First-principles data

Hg on the In site in HfIn2 in P4/mmm (1 out of 16) was studied in r2SCAN+D3(BJ)-ATM+SOC, where its D(E) averaged from about 0.4 eV below to about 0.4 eV above EF equals 0.661 states/eV per atom. Within HSE06, Ga on the Ge site (site 2 of 3) in AlCa2Cu3Ge4 in P-4m2 (x_Ga = 5%) is found to have a D(E) averaged from about 0.4 eV below to about 0.4 eV above EF of 0.213 states/eV per atom. Within LDA, BiInMg2 in P4/mmm is found to have a D(E) averaged from about 0.4 eV below to about 0.4 eV above EF of 0.399 states/eV per atom. Within HSE06, P on the N site in IN2Sr2 in C2/c (1 out of 12) (remark: doubtful: the cells may differ in a second way, such as a distortion that only some of them made, so their differences needn't come from the stated change) is found to have a D(E) averaged from about 0.4 eV below to about 0.4 eV above EF of 0.126 states/eV per atom. Ga on the Si site in BaCo2Si2 in I4/mmm (1 out of 10) was studied in r2SCAN+rVV10, where its D(E) averaged from about 0.4 eV below to about 0.4 eV above EF equals 0.408 states/eV per atom. Within HISS, a neutral Nb-on-Al antisite (next to 8 Al, 2 Mo and 2 Ta) in TaNbMoAl9 in Cm (36-atom cell) is found to have a D(E) averaged from about 0.4 eV below to about 0.4 eV above EF of 0.177 states/eV per atom, a DOS spin polarization near EF of -2.10 %, a total spin magnetic moment of the cell of 0.984 μB and a largest local magnetic moment (spin contribution) of 0.488 μB. BaCaZnIn in F-43m was studied in optB88-vdW, where its D(E) averaged from about 0.4 eV below to about 0.4 eV above EF equals 0.750 states/eV per atom. Within rev-vdW-DF2, a neutral interstitial N atom in Pd2Te3 in R-3 (calculated in a cell of 40 atoms) is found to have a D(E) averaged from about 0.4 eV below to about 0.4 eV above EF of 0.500 states/eV per atom. Within vdW-DF2, La2AgZn in Pm is found to have a D(E) averaged from about 0.4 eV below to about 0.4 eV above EF of 1.094 states/eV per atom. Cu7Ni5 in P3m1 was studied in r²SCAN, where its D(E) averaged from about 0.4 eV below to about 0.4 eV above EF equals 0.709 states/eV per atom and its largest local magnetic moment (spin contribution) equals 0.743 μB. Within PBEsol, Se4Ti5 in I4/m is found to have a D(E) averaged from about 0.4 eV below to about 0.4 eV above EF of 0.739 states/eV per atom. Within HSE06, Ru on the Ir site in Al4CoIr2La in R-3m (1 out of 8) is found to have a D(E) averaged from about 0.4 eV below to about 0.4 eV above EF of 0.318 states/eV per atom.